1. Se-doped Σ9 (114)[1-10] symmetric tilt grain boundary in bcc Mo, 0.84 nm² per solute atom: RPBE (remark: the same calculation in r2SCAN missed its lab check) min E_seg vs. substitutional solute in bulk Mo (E_seg < 0: segregation favored) -1.59 eV